Relaxed structures from a DFT study of Ga on Mo's site in free-standing monolayer 2H-MoSe2

They can include metastable forms and reference structures, such as a clean host or a free molecule. Learned potentials proposed many of the starting structures, and made any amorphous part.

A slab (GaMo35Se72, charge -1, net moment 2 μB), relaxed in rev-vdW-DF2:
108
Lattice="19.8217 0 0 -9.9108 17.1661 0 0 0 19" pbc="T T F"
Se -8.053 16.113 7.685
Se 8.053 16.112 7.684
Se 8.241 10.458 7.849
Se 11.58 10.459 7.85
Se -6.547 13.29 7.807
Se 6.548 13.29 7.806
Se 9.911 13.295 7.782
Se -4.87 16.193 7.825
Se 4.871 16.194 7.824
Se 3.264 1.937 7.927
Se 6.602 1.915 7.895
Se 9.911 1.908 7.892
Se 13.22 1.915 7.894
Se 16.557 1.936 7.925
Se -1.641 4.807 7.917
Se 1.642 4.809 7.916
Se 4.944 4.772 7.905
Se 8.255 4.763 7.896
Se 11.567 4.763 7.896
Se 14.878 4.772 7.904
Se -3.295 7.636 7.897
Se 0 7.641 7.912
Se 3.295 7.636 7.897
Se 6.597 7.615 7.884
Se 9.911 7.613 7.877
Se 13.225 7.615 7.884
Se -4.931 10.468 7.865
Se -1.642 10.486 7.885
Se 1.641 10.486 7.885
Se 4.931 10.468 7.865
Se -3.275 13.334 7.869
Se 0 13.345 7.879
Se 3.275 13.334 7.868
Se -1.634 16.21 7.883
Se 1.633 16.21 7.882
Se 0.001 1.932 8.046
Ga 9.911 16.827 9.145
Mo 8.224 14.208 9.435
Mo 11.597 14.207 9.435
Mo 8.256 8.572 9.542
Mo 11.566 8.572 9.542
Mo -6.583 11.428 9.522
Mo -3.297 11.436 9.549
Mo 3.297 11.436 9.548
Mo 6.582 11.427 9.521
Mo 9.911 11.423 9.494
Mo -4.94 14.294 9.516
Mo 4.94 14.294 9.514
Mo -6.488 17.128 9.495
Mo 6.49 17.128 9.495
Mo 9.911 -0.001 9.562
Mo 4.956 2.866 9.575
Mo 8.26 2.856 9.566
Mo 11.562 2.856 9.566
Mo 14.866 2.866 9.574
Mo -1.665 2.981 9.647
Mo 1.665 2.983 9.648
Mo 6.603 5.721 9.568
Mo 9.911 5.718 9.561
Mo 13.219 5.721 9.567
Mo -3.304 5.752 9.584
Mo 0 5.76 9.607
Mo 3.304 5.753 9.585
Mo -4.953 8.586 9.558
Mo -1.653 8.6 9.575
Mo 1.653 8.6 9.575
Mo 4.953 8.586 9.558
Mo 0 11.448 9.561
Mo -1.642 14.3 9.553
Mo 1.642 14.3 9.552
Mo -3.286 17.153 9.553
Mo 3.286 17.153 9.551
Se -8.281 16.242 11.021
Se 8.277 16.239 11.024
Se 9.911 13.356 11.125
Se 3.301 1.862 11.223
Se 6.608 1.896 11.235
Se 9.911 1.904 11.239
Se 13.214 1.896 11.234
Se 16.52 1.861 11.222
Se 4.958 4.77 11.248
Se 8.26 4.767 11.236
Se 11.562 4.767 11.235
Se 14.864 4.769 11.247
Se 6.612 7.636 11.229
Se 9.911 7.635 11.22
Se 13.21 7.635 11.229
Se -3.314 7.658 11.249
Se 3.314 7.66 11.249
Se -4.959 10.498 11.221
Se -1.654 10.508 11.239
Se 1.654 10.508 11.238
Se 4.959 10.498 11.221
Se 8.263 10.498 11.188
Se 11.558 10.498 11.188
Se -6.62 13.349 11.177
Se -3.309 13.348 11.21
Se 3.31 13.348 11.209
Se 6.62 13.349 11.176
Se 0 13.353 11.233
Se -4.932 16.181 11.22
Se -1.647 16.204 11.232
Se 1.647 16.204 11.231
Se 4.932 16.181 11.217
Se 0.001 2.074 11.316
Se -1.672 4.859 11.306
Se 1.672 4.861 11.307
Se 0 7.674 11.261

A slab (GaMo35Se72, charge -2, net moment 1 μB), relaxed in rev-vdW-DF2:
108
Lattice="19.8217 0 0 -9.9108 17.1661 0 0 0 19" pbc="T T F"
Se 3.309 1.911 7.838
Se 6.616 1.901 7.832
Se 9.916 1.903 7.829
Se 13.224 1.898 7.832
Se -1.654 4.844 7.793
Se 1.663 4.824 7.807
Se 4.955 4.775 7.833
Se 8.262 4.766 7.831
Se 11.571 4.764 7.832
Se 14.879 4.765 7.832
Se -3.302 7.65 7.824
Se 3.304 7.648 7.821
Se 6.607 7.63 7.829
Se 9.914 7.628 7.83
Se 13.221 7.627 7.829
Se 0.003 7.655 7.829
Se -4.942 10.487 7.822
Se -1.648 10.497 7.822
Se 1.645 10.495 7.822
Se 4.94 10.481 7.821
Se 8.253 10.487 7.833
Se 11.573 10.486 7.832
Se -6.576 13.324 7.81
Se -3.293 13.346 7.83
Se -0.003 13.345 7.822
Se 3.284 13.336 7.829
Se 6.567 13.315 7.808
Se 9.911 13.342 7.836
Se -4.914 16.198 7.809
Se -1.641 16.203 7.822
Se 1.635 16.201 7.824
Se 4.889 16.177 7.793
Se 16.557 1.885 7.866
Se 0.003 2.012 7.859
Se -8.209 16.184 7.864
Se 8.17 16.159 7.857
Ga 19.801 0.013 9.498
Mo 4.967 2.863 9.5
Mo 8.268 2.857 9.5
Mo 11.569 2.853 9.5
Mo 14.873 2.857 9.5
Mo -1.659 3.017 9.5
Mo 1.72 2.973 9.5
Mo 6.61 5.726 9.5
Mo 9.916 5.719 9.5
Mo 13.225 5.721 9.5
Mo -3.293 5.755 9.5
Mo -0.001 5.755 9.5
Mo 3.299 5.761 9.5
Mo -4.95 8.589 9.5
Mo -1.651 8.602 9.5
Mo 1.656 8.601 9.5
Mo 4.95 8.587 9.5
Mo 8.257 8.579 9.5
Mo 11.571 8.577 9.5
Mo -6.576 11.433 9.5
Mo -3.293 11.438 9.5
Mo -0.002 11.446 9.5
Mo 3.291 11.432 9.5
Mo 6.572 11.429 9.5
Mo 9.915 11.432 9.5
Mo -8.207 14.219 9.499
Mo 8.201 14.191 9.5
Mo -4.94 14.297 9.5
Mo -1.641 14.299 9.5
Mo 1.636 14.295 9.5
Mo 4.927 14.29 9.5
Mo -3.278 17.145 9.5
Mo 3.28 17.141 9.5
Mo 6.47 17.094 9.5
Mo -6.504 17.16 9.499
Mo -0.002 17.159 9.5
Se 16.556 1.885 11.134
Se 0.002 2.012 11.142
Se -8.21 16.185 11.133
Se 8.171 16.16 11.141
Se 3.31 1.911 11.161
Se 6.616 1.901 11.168
Se 9.916 1.903 11.171
Se 13.223 1.898 11.168
Se -1.654 4.844 11.207
Se 1.663 4.824 11.193
Se 4.955 4.775 11.166
Se 8.262 4.766 11.169
Se 11.571 4.764 11.167
Se 14.879 4.766 11.168
Se -3.302 7.65 11.175
Se 3.304 7.648 11.178
Se 6.607 7.63 11.171
Se 9.914 7.628 11.169
Se 13.221 7.627 11.171
Se 0.003 7.655 11.17
Se -4.942 10.487 11.177
Se -1.648 10.497 11.177
Se 1.645 10.495 11.177
Se 4.94 10.481 11.178
Se 8.253 10.487 11.166
Se 11.573 10.486 11.168
Se -6.576 13.325 11.189
Se -3.293 13.346 11.169
Se -0.003 13.345 11.177
Se 3.284 13.336 11.17
Se 6.567 13.315 11.191
Se 9.911 13.342 11.163
Se -4.914 16.198 11.19
Se -1.641 16.203 11.177
Se 1.635 16.201 11.175
Se 4.889 16.177 11.206
